Computed values

PtFeCoNi intermetallic [Pmm2]; GGA-PBEsol; atomic volume: 11.9 Å3/atom
InAl4Sb5 [Cm]; PET-OMat-S (machine-learned potential); bulk elastic modulus: 46 GPa
C3 Ge1 Sn4 [P3m1]; revPBE; density of electronic states g(E) within roughly 0.2 eV on either side of the Fermi level: 0.232 states/eV per atom
tetragonal NaNbO3 [P4/mbm], +2% biaxial strain in the (110) plane, other dimensions held; GGA-PBE; average in-plane stress (σ_xx + σ_yy)/2 (tensile > 0): 7.558 GPa